When a (001)-oriented orthorhombic V₃Si₄As₂ surface in C222, #21 (19.3 Å film) is calculated with PBEsol, the ⟨d_NN⟩ is 2.447 Å, the z_max − z_min of the slab's atomic positions is 17.50 Å and the shortest nearest-neighbor distance is 2.388 Å.